Calculated properties

r²SCAN on HSE06 geometries run on Si-I, complex formed by a substitutional Sn impurity and a Fe interstitial, charge +1, spin 3/2, about C2v symmetry, nucleus: Sn with 4 Si at 2.53 to 2.61 Å and 1 Fe at 2.76 Å, part of the defect, 2.76 Å from the atom with the most spin finished: net spin on the atom (in its Voronoi cell) = 0.060 electrons